Formula  System  Functional  Remark  ⁶⁷Zn quadrupole coupling constant (C_Q) [MHz]  ηQ
amorphous form of InGaZnO₄  Zn atom (bonded to 4 O; 3.66 Å from the defect) at an O vacancy (charge 0; the missing O was bonded to 3 In and 1 Ga; nearest metals In at 1.5 Å, In at 2.1 Å, Ga at 2.5 Å, In at 2.8 Å and Ga at 3.5 Å)  r²SCAN  such values missed their lab check; a learned potential made the glass  17.4  0.28